First-principles data

Formula, Space group, Case, observed, Method, Remark, Result
In₂GaAlS₆, #15, -, -, r²SCAN, -, mean electron effective mass 0.36 m_e
MnPt2Ni9, P-3m1, "(0001) surface, 12.4 Å film", -, PBEsol+DMFT, -, largest lasting moment of a d shell in the paramagnet 3.770 μB; largest instantaneous moment of a d shell 3.882 μB
MgHgZnTe₃, #8, "Cd substituting for Hg (Cd_Hg), 1 in 6", -, r2SCAN+SOC, doubtful: it includes the strain energy of another functional's geometry, substitution energy -0.68 eV
BaAu3Si, R3m, "(11-20) surface, 16.9 Å film", -, r²SCAN, "doubtful: the cells may differ in a second way, such as a distortion that only some of them made, so their differences needn't come from the stated change", distance between the film's outermost nuclei 16.18 Å; shortest distance between two atoms 2.347 Å
PtSnNb₂S₈, -, "neutral S vacancy (V_S) (site 1 of 8) in a sheet, 36-atom cell, from the pure elements", -, mBEEF, doubtful: it includes the strain energy of another functional's geometry, formation energy 1.13 eV
UNI, -, ultrathin sheet, -, GGA-PBEsol, -, lattice constant a 3.847 Å; height between the outermost atoms 6.098 Å
GeSi₂(001) slab, #53, "11.0 Å film, hydrogen-capped", -, GGA-PBEsol, -, electron affinity 3.85 eV
Mn23C6, Fm-3m, -, -, r²SCAN, doubtful, density of states within about 0.4 eV of the Fermi level 0.699 states/eV per atom; spin polarisation near the Fermi level 6.25 %; largest spin moment on one atom 3.490 μB
hexagonal InGaO₃, #194, "B substituting for Ga (B_Ga), 1 in 6", "undoped InGaO3 (β-Ga2O3 type, C2/m): band gap = 3.3 eV (approximate)", DSH, doubtful, calculated widest gap near the Fermi level 3.684 eV
TaMo6, R-3m, -, -, r²SCAN, -, formation energy -0.08 eV/atom
In₄Ga₃Te₆Se, #2, "neutral Te vacancy (V_Te) (next to 2 Ga and 4 In), 28-atom cell", -, r²SCAN, -, density of states within about 0.4 eV of the Fermi level 0.333 states/eV per atom
Zr₆C₃N₂(110) slab, #12, 4.7 Å film, -, r2SCAN+D3(BJ), -, surface energy 2.85 J/m2
AuAsTe, -, "(010)-oriented film, about 8 Å thick (on the ordered crystal's own axes)", -, rVV10, -, density of states within about 0.2 eV of the Fermi level 0.359 states/eV per atom
In₃GaTeSe₃, #6, -, -, LDA, doubtful: it includes the strain energy of another functional's geometry, energy of mixing from In3GaSe4 and In3GaTe4 in the R3m structure 16.77 meV/atom
CoPd₂(001) slab, #12, 5.9 Å film, -, HSE, -, density of states within about 0.2 eV of the Fermi level 0.254 states/eV per atom; spin polarisation near the Fermi level -21.02 %; largest spin moment on one atom 2.452 μB
K₂CdN₁₂, #12, "neutral K vacancy (V_K), 45-atom cell", -, r²SCAN, -, largest spin moment on one atom 0.059 μB
In2PAs, Pmm2, "neutral In vacancy (site 2 of 5), 32-atom cell", -, r2SCAN+D4, "doubtful: the moment doesn't fit the electron count, so bands are partly filled on this k-mesh", net spin moment of the cell 1.902 μB; largest spin moment on one atom 0.244 μB
Hf₃MoS₄Te₂Se₂, #8, -, -, PET-MAD-S 1.6 (machine-learned potential), -, shear modulus (Hill average) 22.05 GPa; Young's modulus (Hill average) 56.31 GPa; highest zone-centre vibration of the computed cell 341.4 cm⁻¹; energy of mixing from Hf2S2TeSe and Mo2S2TeSe in the Imm2 structure 110.8 meV/atom; Poisson's ratio (Hill average) 0.277; longitudinal speed of sound in a polycrystal 3.284 km/s
PtPd2Ge4, R-3m, -, -, r2SCAN+SOC, doubtful: it includes the strain energy of another functional's geometry, formation energy -0.28 eV/atom
SrSn₂Te₃(112̄0) slab, #164, 6.8 Å film, -, HISS, -, electron affinity 3.74 eV
Cd₂Zn₆SeS₅Te₂, #8, -, -, HSE, -, energy of mixing from CdZn3Se3Te and CdZn3S3Te in the Imm2 structure 0.924 meV/atom
La4PSb2As, Cmmm, -, -, HSE, doubtful: it includes the strain energy of another functional's geometry, energy of mixing from La4PAs3 and La4PSb3 in the Cmmm structure 45.74 meV/atom
Sr₂Cu₄GaSn₃, #115, "neutral Cu vacancy (V_Cu) (site 1 of 3), 30-atom cell", -, optB88-vdW, -, density of states within about 0.4 eV of the Fermi level 0.459 states/eV per atom
BaSrTiRuO₆, #216, -, -, GGA-PBEsol, -, spin polarisation near the Fermi level -32.61 %; shear modulus (Hill average) 103.8 GPa; Young's modulus (Hill average) 262.9 GPa; highest zone-centre vibration of the computed cell 769.3 cm⁻¹; largest spin moment on one atom 1.129 μB; Poisson's ratio (Hill average) 0.267